Computed values

## tetragonal zirconium(IV) oxide, Na substituting for Zr (Na_Zr)
r²SCAN results
remark: the spin is unsure; this charge state isn't settled
local magnetic moment on the Na atom in charge state +3, within its PAW sphere: 0.00 Bohr magnetons